Computed values

DFT-PBEsol gives Pb$_{2}$Sn$_{3}$O$_{8}$ [C2/m] (remark: doubtful) a hole effective mass (harmonic mean over directions) of 1.128 mₑ.

r2SCAN+SOC predicts that Lu$_{3}$Ga$_{2}$Al$_{2}$N$_{7}$ [R3m] has a hole effective mass (harmonic mean over directions) of 0.442 mₑ.

DFT (LDA) gives C2H10N2OS3W [P21/c] (remark: doubtful) a hole effective mass (harmonic mean over directions) of 3.422 mₑ.

DFT-r2SCAN gives Mg$_{3}$P$_{2}$O$_{8}$ [Cmce] ((001) in-plane biaxial strain of +1%) (remark: doubtful) a hole effective mass (harmonic mean over directions) of 2.873 mₑ.

DFT-PBEsol gives InGa$_{3}$Al$_{4}$As$_{8}$ [C2] (under an applied pressure of 3 GPa) a hole effective mass (harmonic mean over directions) of 0.173 mₑ.

DFT-r2SCAN predicts that C$_{3}$H$_{12}$AlN [R3m] ((11$\bar{2}$0) in-plane biaxial strain of +2.4%) has a hole effective mass (harmonic mean over directions) of 3.446 mₑ.

In experiments on P (black phosphorus, Cmce), the hole mass is 0.166 m_e (single crystal, cyclotron mass, field perpendicular to bc plane, 10.4 meV, cyclotron resonance). r2SCAN+D3(BJ) gives P (phosphorus) [R$\bar{3}$m] a hole effective mass (harmonic mean over directions) of 1.626 mₑ.

DFT-r2SCAN gives Sr$_{2}$BiI [R$\bar{3}$m] a hole effective mass (harmonic mean over directions) of 0.457 mₑ, a VRH shear modulus G of 13.54 GPa, an E$_{VRH}$ of 33.83 GPa, an elastic stiffness coefficient c$_{11}$ of 45.42 GPa and an elastic stiffness coefficient c$_{12}$ of 14.56 GPa.

DFT-PBEsol gives Li3PSe4 [Pmn21] (-2.4% biaxial strain in the (010) plane, other dimensions held) (remark: doubtful) a hole effective mass (harmonic mean over directions) of 1.229 mₑ.

r2SCAN+D3(BJ) gives NO2 [P-1] (at 1.5 GPa) (remark: doubtful) a hole effective mass (harmonic mean over directions) of 1.205 mₑ.

DFT-r2SCAN predicts that Na$_{3}$PSe$_{4}$ (sodium tetraselenophosphate) [Pmn2$_{1}$] (remark: doubtful) has a hole effective mass (harmonic mean over directions) of 2.292 mₑ.

DFT-PBEsol gives Mg$_{4}$P$_{2}$ClI [R$\bar{3}$m] a hole effective mass (harmonic mean over directions) of 0.369 mₑ.